Computed values

r²SCAN predicts that trigonal Ni2 Sc3 (No. 164) has a bulk resistivity times mean free path along the axis where the product is largest of 16.9 ×10⁻¹⁶ Ω m².

HSE gives hexagonal Br9 K3 Mo2 (No. 176) a max abs(m) in Mo atomic spheres of 2.14 μB.